Simulation summary

Task: estimate the DFT (PBE) result for a freestanding sheet of orthorhombic WTe<sub>2</sub> (layer count 1) (remark: doubtful: the k-mesh, or the interpolation on it, may be too coarse).
Answer: density of states within about 0.2 eV of the Fermi level 0.174 states/eV per atom

Q: What does DFT (PBE) give for HfMoP (P-62m) (remark: doubtful: the k-mesh, or the interpolation on it, may be too coarse)?
A: The density of states within about 0.2 eV of the Fermi level is 0.393 states/eV per atom.

Q: What does DFT (PBE) give for a (110) slab of NiCu<sub>2</sub> (C2/m) (4.9 Å slab) (remark: doubtful)?
A: The density of states within about 0.2 eV of the Fermi level is 0.970 states/eV per atom.

Task: estimate the DFT (PBE) result for a (10-11) slab of SnGe<sub>2</sub> (P-3m1) (7.0-Å-thick slab passivated with hydrogen).
Answer: density of states within about 0.2 eV of the Fermi level 0.044 states/eV per atom

Q: What does DFT (PBEsol) give for In<sub>3</sub>P<sub>2</sub>As (I4/mmm)?
A: The density of states within about 0.2 eV of the Fermi level is 0.502 states/eV per atom, the shear modulus (Hill average) is 37.17 GPa, the Young's modulus (Hill average) is 96.75 GPa, the elastic constant C11 is 130.9 GPa, the elastic constant C12 is 77.29 GPa and the elastic constant C13 is 36.00 GPa.

Task: estimate the DFT-LDA result for a (100) slab of ordered PtGe<sub>0.5</sub>Si<sub>0.5</sub> (Pmma) (7.5 Å slab).
Answer: density of states within about 0.2 eV of the Fermi level 0.305 states/eV per atom

Task: estimate the DFT (PBE) result for a (11-20) slab of δ-WN (P-6m2) (7.2 Å slab).
Answer: density of states within about 0.2 eV of the Fermi level 0.615 states/eV per atom

Task: estimate the DFT-LDA result for Cu<sub>5</sub>Zn<sub>2</sub> (C2/m).
Answer: density of states within about 0.2 eV of the Fermi level 0.259 states/eV per atom

Q: What does DFT-LDA give for a (010) film of TiSi (about 9 Å thick)?
A: The density of states within about 0.2 eV of the Fermi level is 0.562 states/eV per atom.

Task: estimate the rSCAN result for the (110) surface of ScNbGa2 (P4/mmm) (10.2 Å film).
Answer: density of states within about 0.2 eV of the Fermi level 0.604 states/eV per atom

Q: What does DFT (PBE) give for the (111) surface of VAg3 (Pm-3m) (7.2 Å film)?
A: The density of states within about 0.2 eV of the Fermi level is 0.975 states/eV per atom, the spin polarisation near the Fermi level is 73.36 % and the largest spin moment on one atom is 2.821 μB.

Task: estimate the r²SCAN+rVV10 result for Ta<sub>2</sub>NbSi<sub>6</sub> (C222).
Answer: density of states within about 0.2 eV of the Fermi level 0.344 states/eV per atom

Q: What does DFT-LDA give for a (010) slab of ScVSi<sub>2</sub> (Pmc2<sub>1</sub>) (5.0 Å slab)?
A: The density of states within about 0.2 eV of the Fermi level is 1.321 states/eV per atom.

Q: What does r2SCAN meta-GGA give for TiPtSe<sub>2</sub>Te<sub>2</sub> (Cm)?
A: The density of states within about 0.2 eV of the Fermi level is 0.187 states/eV per atom.

Q: What does DFT (PBEsol) give for a (111)-oriented film of ThTl<sub>3</sub> (around 11 angstroms thick, outermost thorium swapped out for lutetium) (remark: doubtful)?
A: The density of states within about 0.2 eV of the Fermi level is 0.702 states/eV per atom.

Task: estimate the r2SCAN meta-GGA result for a (11-20) slab of AgCuAl<sub>2</sub> (R3m) (7.2 Å slab).
Answer: density of states within about 0.2 eV of the Fermi level 0.298 states/eV per atom